* freestanding (111)-oriented Hf0.5Zr0.5O2 thin film 2 cation layers thick, cut from the ferroelectric orthorhombic Pca2_1 phase, polar axis c, Hf and Zr in alternate planes, with 1 × (F⁻ added on the positive face and O replaced by F on the negative face) per 45 Å² cell: r2SCAN on r2SCAN+rVV10 geometries (remark: not checked against measurements) surface energy per unit area (mean of both faces, relative to the crystal and free HF and H2O at 0 K) 0.81 J/m2, E − E_ref (ref.: bulk monoclinic P21/c with isolated HF and H2O at 0 K) 625.1 meV per cation, E_rel of the parent crystal (reference: bulk monoclinic P21/c) 54.6 meV per cation, energy change ΔE on adding charges to the faces of the bare film by uptake of HF and loss of H2O (per pair, negative when favoured) -2.801 eV, vacuum level difference between the polar faces (positive minus negative) 0.54 eV
* freestanding (111)-oriented film of R3-phase HfO2 (5 cation layers thick), indexed on a 5.1 × 5.1 × 5.1 Å cell, with 1 × (F⁻ added on the positive face and O replaced by F on the negative face) per 44 Å² cell: PBEsol on r2SCAN+rVV10 geometries (remark: not checked against measurements; it may have no barrier to the lower form; only metastable) surface energy per unit area (mean of both faces, relative to the crystal and free HF and H2O at 0 K) 0.55 J/m2, E − E_ref (ref.: bulk monoclinic P21/c with isolated HF and H2O at 0 K) 342.9 meV per cation, vacuum level difference between the polar faces (positive minus negative) 0.50 eV
* isolated slab with 6 metal-atom layers built from bulk antipolar Pbca ZrO2 in the (010) orientation, indexed on a 10.1 × 5.3 × 5.1 Å cell, at -1.5% biaxial strain, bare: PBEsol on r2SCAN+rVV10 geometries (remark: not checked against measurements) surface energy per unit area (mean of both faces, relative to the equally strained crystal) 1.69 J/m2, energy difference ΔE relative to the undeformed monoclinic (P21/c) bulk crystal 489.2 meV per cation, energy of the corresponding bulk at the same strain with respect to unstrained monoclinic (P21/c) bulk 52.9 meV per cation, absolute vacuum-level difference between the two surfaces 0.00 eV
* a free-standing (001) film of 8 cation layers cut from anatase (I41/amd) TiO2, bare: LDA on r2SCAN+rVV10 geometries (remark: not checked against measurements) surface energy per unit area (mean of both faces) 1.33 J/m2, absolute vacuum-level difference between the two surfaces 0.00 eV